Calculated properties

[transition-state theory on r²SCAN+rVV10] Si(111), with one H on each top Si atom, etch step (*Si)GeH(OH)2 + HCl(g) → *SiH + GeHCl(OH)2(g) (HCl breaking the last Ge-Si back bond), 1.15 nm² cell (remark: this method missed its lab check on barriers): log10 of the rate of crossing the barrier in s⁻¹ (from the gas at 1 Torr, per free site, 25 °C) = -16.8, log10 of the rate of crossing the barrier in s⁻¹ (from the gas at 1 Torr, per free site, 250 °C) = -8.7, log10 of the rate of crossing the barrier in s⁻¹ (from the gas at 1 Torr, per free site, 600 °C) = -4.2, log10 of the rate constant of crossing the barrier in s⁻¹ (from the adsorbed state, 25 °C) = -13.1, log10 of the rate constant of crossing the barrier in s⁻¹ (from the adsorbed state, 250 °C) = -2.2, log10 of the rate constant of crossing the barrier in s⁻¹ (from the adsorbed state, 600 °C) = 3.5
[transition-state theory on RPBE//r²SCAN+rVV10] α-cristobalite SiO2(101) at a single-silanol coverage of 4.9 groups/nm², etch step (*O)3SiF + PF5(g) → (*O)2SiF2 + *OPF4 (PF5 breaking the Si-O back bond), 1.63 nm² supercell (remark: r2SCAN+rVV10 missed its lab check on barriers): log10 of the rate of crossing the barrier in s⁻¹ (from the gas at 1 Torr, per free site, 25 °C) = -34.5, log10 of the rate of crossing the barrier in s⁻¹ (from the gas at 1 Torr, per free site, 250 °C) = -19.8, log10 of the rate of crossing the barrier in s⁻¹ (from the gas at 1 Torr, per free site, 600 °C) = -11.8
[transition-state theory on RPBE//r²SCAN+rVV10] Cl-terminated Si0.5Ge0.5(100)-(2×1) with one Cl per dimer atom, etch step (*Ge)(*Si)GeCl2 + HCl(g) → (*Si)GeCl3 + *GeH (HCl breaking the Ge-Ge back bond; once the site has reacted with 1 Cl2), at the Ge that starts bonded to Cl at 2.18, Cl at 2.27, Si at 2.44 and Ge at 2.52 Å, whose 2.52 Å bond breaks, 1.22 nm² cell (remark: r2SCAN+rVV10 missed its lab check on barriers; includes the strain of a crowded layer; one random arrangement of the alloy): log10 of the rate of crossing the barrier in s⁻¹ (from the gas at 1 Torr, per free site, 25 °C) = -27.1, log10 of the rate of crossing the barrier in s⁻¹ (from the gas at 1 Torr, per free site, 250 °C) = -13.9, log10 of the rate of crossing the barrier in s⁻¹ (from the gas at 1 Torr, per free site, 600 °C) = -6.8